compound & space group & case & functional & result \\
\hline
tetragonal V3Rh2Pt & P4/mmm, no. 123 & (110)-oriented surface, 5.7 Å film & HSEsol & density of states N(E) averaged over approximately EF ± 0.2 eV 0.746 states/eV per atom \\
tetragonal Mg2Hf2Ti & I4/mmm, no. 139 & - & mBEEF & density of states N(E) averaged over approximately EF ± 0.2 eV 0.672 states/eV per atom \\
TaSnPtS6 & Cm & sheet, 1 layer & r2SCAN+rVV10 & density of states N(E) averaged over approximately EF ± 0.2 eV 0.390 states/eV per atom \\
HfPdCu & - & (110) surface slab, about 7 Å thick, with Zn for the outermost Cu & r²SCAN & density of states N(E) averaged over approximately EF ± 0.2 eV 0.573 states/eV per atom \\
UPS & P4/nmm & (100) surface, 5.6 Å film & PBEsol+D4 & density of states N(E) averaged over approximately EF ± 0.2 eV 1.877 states/eV per atom; spin polarization near EF 82.37 %; largest single-site spin moment (m_max) 1.767 μB \\
monoclinic V5Ru2 & C2/m, no. 12 & (100)-oriented surface, 4.6 Å film & optB88-vdW & density of states N(E) averaged over approximately EF ± 0.2 eV 1.558 states/eV per atom \\
Mg2La3In4 & C2/m & (010) surface, 7.4 Å film & r2SCAN+D3(BJ) & density of states N(E) averaged over approximately EF ± 0.2 eV 0.904 states/eV per atom \\
monoclinic Pd3InSn & C2/m, no. 12 & (100)-oriented surface, 19.4 Å film & N12 & density of states N(E) averaged over approximately EF ± 0.2 eV 0.345 states/eV per atom \\